DFT results

Crystal & Symmetry & Functional & Remark & Result & expt. \\
\hline
RbNb4O5F & P4/mmm & SevenNet-l3i5 (machine-learned potential) & - & lowest optical phonon at the zone centre (negative if imaginary) 78.92 cm⁻¹ & - \\
hexagonal SrTiO$_{3}$ (strontium titanate) & P6$_{3}$/mmc, #194 & DFT-LDA & doubtful: it includes the strain energy of another functional's geometry & formation energy -3.47 eV per atom & SrTiO3 (cubic, Pm-3m): formation enthalpy -1670.7 kJ/mol, or -3.4631 eV/atom (298 K) \\